Calculated properties

| crystal | system | method | bond length from Co to the phenolic O of the ligand [angstrom] | Co–O(carboxyl) bond length [angstrom] | shortest bond distance between cobalt and an aqua ligand [angstrom] | longest Co–O(aqua) distance [angstrom] |
|---|---|---|---|---|---|---|
| aqueous [Co(C7H4O3)(H2O)4] | octahedral, quartet, ligand bound by 1 carboxyl O and 1 phenolic O; ligand, in any protonation state: salicylate | B3LYP-D4/C-PCM with no outer waters | 1.971 | 2.037 | 2.157 | 2.200 |